DFT-LDA run on PtGe [Pm-3m] finished: density of states within about 0.2 eV of the Fermi level = 0.436 states/eV per atom, mean Fermi velocity = 8.611 10⁵ m/s
GGA-PBEsol run on trigonal WZrSe3Te [P3m1, trigonal], constrained to the WMoSe3Te lattice finished: density of states within about 0.2 eV of the Fermi level = 0.386 states/eV per atom
r²SCAN run on tetragonal Pb2TiCrO6 [P4/mmm, tetragonal] finished: density of states within about 0.2 eV of the Fermi level = 0.287 states/eV per atom, spin polarisation near the Fermi level = 99.91 %, largest spin moment on one atom = 2.009 μB
vdW-DF-C09 run on ScCo2 [Fd-3m] finished: density of states within about 0.2 eV of the Fermi level = 1.204 states/eV per atom, spin polarisation near the Fermi level = -24.88 %, largest spin moment on one atom = 0.233 μB